Simulation summary

r2SCANh gives NaBa$_2$Cu$_3$S$_5$ (C2/m) a calculated bandgap of 1.4 eV.